First-principles data

Calculations on an O atom (neighbours Ga at 1.83 Å (which has 4 O), Zn at 1.89 Å (4 O), Ga at 2.00 Å (4 O), In at 2.65 Å (6 O); 2.06 Å from the defect) at an O vacancy (charge +2; the missing O was bonded to 2 Ga and 1 Zn; nearest metals Ga at 1.9 Å, Zn at 1.9 Å, Ga at 2.0 Å, Zn at 3.2 Å and Zn at 3.3 Å) in melt-quenched amorphous InGaZnO$_{4}$ (quench rate 3 K/ps) (broadening width 1 eV, energies corrected to reproduce the experimental peak in ZnO) with r2SCAN with half a core hole (remark: such values missed their lab check; a learned potential made the glass) yield an O K-edge onset energy (σ = 0.25 Mb) of 532.55 eV, an O K-edge absorption centroid position in the 528–548 eV window of 538.91 eV, a position of the 1st of 2 absorption peaks at the O K edge of 535.0 eV and an O K-edge NEXAFS peak energy (2nd peak out of 2) of 543.6 eV.